Within r²SCAN, near-interfacial V_O defect with one H atom added, a-ZrO2 on a-SiO2 (within non-crystalline ZrO2, 1.2 Å from interface no. 1) (remark: one site in one model; shallow levels aren't counted; the passivant doesn't stay bonded at the defect; includes a wider rearrangement of the stack; its depth differs with its charge) is found to have a q(EF = E_VBM), a-ZrO2 of 3 e and a thermodynamically stable charge state for EF at the a-ZrO2 CBM of 1 e.
Within r²SCAN, interstitial O near the a-ZrO2/a-Al2O3 interface (4.9 Å deep in the a-Al2O3 layer measured from interface 1, with bonds to 2 Al and 1 O when charged +2, and to 4 Al when charged -2) (remark: one site in one model; shallow levels aren't counted; includes a wider rearrangement of the stack) is found to have a q(EF = E_VBM), a-ZrO2 of 1 e and a thermodynamically stable charge state for EF at the a-ZrO2 CBM of -2 e.